Computed values

MgMoSe<sub>4</sub> [C2/c, no. 15], +3% biaxial (010) strain at constant perpendicular cell length | HSE06 | calculated band gap 0.48 eV
NiB4 [R-3m], -2% biaxial strain in the (0001) plane | PBEsol+DMFT | largest lasting moment of a d shell in the paramagnet 0.000 μB | largest instantaneous moment of a d shell 1.046 μB | mass enhancement of the quasiparticles 1.061
CaZrPt2Al [I-4m2] | r²SCAN | energy of formation -1.02 eV per atom
ClLi₂RbSe [I4mm] | GGA-PBEsol | elastic constant C13 8.78 GPa | elastic constant C33 24.97 GPa | elastic constant C44 1.73 GPa
Sr<sub>2</sub>CdO<sub>3</sub> [I4/mmm, no. 139], under 4 GPa | EV93 | calculated smallest direct gap 2.352 eV
oxygen (O) [Cmme, no. 67] | r2SCAN+D3(BJ) | calculated band gap 1.06 eV
MgSbSeSI [C2/m, no. 12] | PET-OMat-S (machine-learned potential) | energy of formation -0.75 eV per atom
Sr4CdCuP2As2 [Pm] | GGA-PBEsol | volume 27.3 Å³ per atom
Ca<sub>4</sub>MgTe<sub>3</sub>S<sub>2</sub> [Imm2, no. 44] | r²SCAN | energy of formation -1.89 eV per atom
rock salt indium monoarsenide, -1% (001) biaxial strain | AM05 | density of states within about 0.2 eV of the Fermi level 0.565 states/eV per atom | mean Fermi velocity 8.386 10⁵ m/s
BiSbOS2 [P4/nmm] | MACE-MPA-0+D3(BJ) (machine-learned potential) | volume 20.8 Å³ per atom
Sc<sub>3</sub>NiCu<sub>2</sub> [P4/mmm, no. 123] | GGA-PBEsol | elastic constant C33 151.2 GPa | elastic constant C44 51.38 GPa | Drude plasma energy (mean over directions) 5.152 eV | Drude plasma energy (in the basal plane) 5.456 eV | Drude plasma energy (along c) 4.482 eV | resistivity times mean free path, ρλ (mean over directions) 8.896 10⁻¹⁶ Ω m²